First-principles data

Compound  Symmetry  Functional  log-log slope of magnetic moment versus volume  Bulk modulus B [GPa]
MnRuSn4  I422  r2SCAN  1.02  96.3